{"formula": "non-crystalline SiO2 with 4.1 surface OH groups per square nanometer", "case": "reaction O-H* + Mo(MeCp)(CO)2(NO) → O-Mo(CO)2(NO)* + MeCpH (Mo(MeCp)(CO)2(NO) = dicarbonyl(methylcyclopentadienyl)(nitrosyl)molybdenum) at a full inhibitor layer of bis(dimethylamino)dimethylsilane (bound by SiMe2(NMe2)2 + H* → SiC4H12N* + C2H7N; 2.1 per nm²), 1.45 nm² cell, gas at 10 Pa", "xc": "transition-state theory on rev-vdW-DF2//r2SCAN+rVV10", "remark": "not checked against measurements; from a constrained structure, not a true saddle; one patch of a glass that a learned potential made; the slab has a lower form; with estimated vibrations", "log10(net TOF / s⁻¹) at 150 °C, without competing reactions": -17.3, "log10(net TOF / s⁻¹) at 250 °C, without competing reactions": -14.2, "log10(net TOF / s⁻¹) at 350 °C, without competing reactions": -12.1}